DFT results

At the r2SCAN level, rutile NbO2 (space group P4_2/mnm) shows a magnetization M of 0.00 μ_B/atom.